DFT results

PET-MAD-S 1.6 (machine-learned potential) predicts that CsRb2KF4 (Imm2, no. 44) has a formation energy of -2.8 eV per atom.
PET-MAD-S 1.6 (machine-learned potential) gives MgPbBeSnTe4 (P2/m, no. 10) a formation energy of -0.4 eV per atom.
r2SCAN predicts that Cs2GeCl5Br (I4mm) has a formation energy of -1.6 eV per atom.
PBEsol gives tantalum oxide triiodide (C2/m, no. 12) (remark: doubtful: it includes the strain energy of another functional's geometry) a formation energy of -1.4 eV per atom.
HSE06 gives mercury titanate (R-3, no. 148) a formation energy of -2.0 eV per atom.
MS1 gives Sr4As2HBr (R-3m) a formation energy of -1.3 eV per atom.
PET-OMat-S (machine-learned potential) gives Zn3SSeTe (Imm2, no. 44) a formation energy of -0.6 eV per atom.
r2SCAN predicts that Mg2NiAl3 (P63/mmc, no. 194) has a formation energy of -0.3 eV per atom.
PBEsol+SOC gives LaYCuZn (F-43m, no. 216) a formation energy of -0.2 eV per atom.
LDA gives GaAl2P3 (C222, no. 21) a formation energy of -0.5 eV per atom.
HSE06 predicts that Mo2VC2 (R-3m, no. 166) has a formation energy of -0.3 eV per atom.
vdW-DF predicts that Pd5Pb7 (I4mm) (remark: doubtful: it includes the strain energy of another functional's geometry) has a formation energy of -0.1 eV per atom.